Within r2SCAN meta-GGA, ZnCdNCl [P3m1] is found to have a formation energy per atom of -0.23 eV/atom.

La3BN4 [Pnma] was studied in r2SCAN meta-GGA, where its formation energy per atom equals -1.52 eV/atom.

Within r2SCAN meta-GGA, LaGeBi [Cmcm] is found to have a formation energy per atom of -0.82 eV/atom.

MnMgS2 [Pbcn] was studied in r2SCAN meta-GGA, where its formation energy per atom equals -1.35 eV/atom.

VCaO3 [Imma] was studied in r2SCAN meta-GGA, where its formation energy per atom equals -3.02 eV/atom.

Within r2SCAN+rVV10, Mn2MoCl7 [C2] is found to have a formation energy per atom of -1.48 eV/atom.

Within r2SCAN+rVV10, Cu2PbO2 [C2/c] is found to have a formation energy per atom of -0.81 eV/atom.

Zn2Li10O7 [P-1] was studied in r2SCAN meta-GGA, where its formation energy per atom equals -1.90 eV/atom.